Calculated properties

[r2SCAN+SOC] Nb2CuSn (space group P4/mmm), neutral Sn vacancy, 32-atom cell, from the pure elements (remark: doubtful: it includes the strain energy of another functional's geometry): E_f = 3.37 eV
[HSE06+D3(BJ)] hexagonal Mo3TiSe8 (space group #187), neutral Ti_i, 36 atoms per supercell, pure elements as reference (remark: doubtful: it includes the strain energy of another functional's geometry): E_f = -0.43 eV
[DFT-r2SCAN] tetragonal AgNbHf (space group #129), (100) surface, film thickness 6.8 Å: density of states N(E) averaged over approximately EF ± 0.2 eV = 1.020 states/eV per atom
[DFT-PBEsol] tetragonal GaNb4Sb2 (space group #140), (101) surface, film thickness 4.5 Å: density of states N(E) averaged over approximately EF ± 0.2 eV = 0.608 states/eV per atom
[DFT-HSE06] fluorite-type CoSi2, Ir_Co, on 1 of 8 sublattice sites: substitution energy E_sub = -0.64 eV
[HSEsol+SOC] monoclinic Bi2Rh, (010) surface, film thickness 10.2 Å: theoretical E_gap = 0.00 eV [expt.: bulk Bi2Rh (phase not stated): band gap 0 eV (a metal, no gap)]
[PBEsol+DMFT] inverse Heusler Fe2CoSi (space group F-43m), (110) surface, 7.8 Å film: largest long-lived d-shell local moment in the paramagnetic state = 2.509 μ_B, maximum equal-time d-shell moment = 2.733 μ_B
[TM] Ru2GeSi (space group Fm-3m), (110) surface, 4.2 Å film (remark: doubtful): density of states N(E) averaged over approximately EF ± 0.2 eV = 0.874 states/eV per atom
[DFT-PBEsol] LiBa2CuP2 (space group P-6m2), (11-20) surface, 4.3 Å film: E_vac − E_VBM = 2.17 eV
[DFT-HSE06] monoclinic Ni2Ti3Si4 (space group #12): density of states N(E) averaged over approximately EF ± 0.4 eV = 0.338 states/eV per atom
[DFT-r2SCAN] InGa4NAs4 (space group Cm): cell volume per atom = 20.9 A^3/atom
[DFT-PBEsol] trigonal ordered Mg0.5Hg0.5Te (space group #156), (11-20) surface, film thickness 9.2 Å: theoretical minimum vertical band gap = 1.484 eV
[r2SCAN+D3(BJ)] trigonal HgCd3S2Te2 (space group #156), (11-20) surface, film thickness 10.9 Å: conduction band minimum below the vacuum level = 4.09 eV
[PET-OMat-S (machine-learned potential)] tetragonal Pt4Y2GeSi3 (space group #115), neutral V_Si (4-fold site), 30 atoms per supercell, pure elements as reference: E_f = 1.11 eV
[evGW0@PBEsol] triclinic BiTe2Cl4 (space group #2): theoretical E_gap = 2.52 eV
[PET-OMat-S (machine-learned potential)] rhombohedral GaCr2C (space group #160), (11-20) surface, film thickness 7.1 Å: surface energy per unit area = 2.32 J/m2
[r2SCAN+D3(BJ)] rhombohedral SnMgSi2O6 (space group #146), 2D sheet, layer count 2: me* = 1.17 m0
[DFT-r2SCAN] orthorhombic Au3Ag5Hf2 (space group #38): avg. distance from Ag to its 10 NNs = 2.896 Å
[PET-OMat-S (machine-learned potential)] orthorhombic Zn6Ca5Sr (space group #65), (100) surface, film thickness 7.8 Å: surface energy per unit area = 0.54 J/m2
[DFT-r2SCAN] trigonal Al5GaN6 (space group #156), neutral Al_Ga, 48-atom simulation cell: average outward displacement of the defect's nearest neighbors = -0.050 Å, largest displacement of a host atom = 0.061 Å
[MS1] trigonal TlAg2NaSe2 (space group #164), (11-20) surface, film thickness 11.1 Å: conduction band minimum below the vacuum level = 3.89 eV
[MACE-MPA-0 (machine-learned potential)] rhombohedral GaLuO3 (space group #167): ω_max(Γ) of the simulation cell = 684.3 cm-1
[r2SCAN+rVV10] orthorhombic ordered Sn0.5Ge0.5Te (space group #26), 2D sheet, layer count 2 (remark: doubtful: the cells may differ in a second way, such as a distortion that only some of them made, so their differences needn't come from the stated change): theoretical E_gap = 0.60 eV
[DFT-r2SCAN] tetragonal CuNi2Ru (space group #123), (110) surface, film thickness 7.3 Å: surface energy per unit area = 2.52 J/m2
[DFT-r2SCAN] monoclinic AlIn3NP3 (space group #8): theoretical energy of the lowest unoccupied state relative to the highest occupied state = 0.000 eV
[DFT-PBEsol] orthorhombic ZnIrY (space group #63), (100) surface, film thickness 8.3 Å: theoretical E_gap = 0.00 eV
[DFT-PBEsol] rhombohedral Zn5Hg2S6Te (space group #160), F_S (site 2 of 6), on 1 of 18 sublattice sites: substitution energy E_sub = -0.83 eV
[DFT-HSE06] MoTa7, thin (100)-oriented layer, slab thickness ca. 9 Å, Miller indices {110} in the underlying cubic lattice, W substitution at the outermost Mo positions: density of states N(E) averaged over approximately EF ± 0.2 eV = 0.844 states/eV per atom
[GFN1-xTB (tight binding)] rhombohedral Sn2Si6C7Ge (space group #160): density of states N(E) averaged over approximately EF ± 0.4 eV = 0.057 states/eV per atom
[PET-OMat-S (machine-learned potential)] tetragonal Al2GeS (space group #122), (110) surface, film thickness 9.9 Å: surface energy per unit area = 0.60 J/m2
[DFT-r2SCAN] ScInS2 (space group R-3m), Zn substituting for In, 1 in 7: unit cell dimension a = 3.748 Å, cell length c = 22.00 Å, volumetric strain based on volume per atom = -1.812 %
[r2SCAN+D3(BJ)] rhombohedral HfSeHBr (space group #160), 2D sheet, layer count 3 (remark: doubtful): conduction band minimum below the vacuum level = 6.38 eV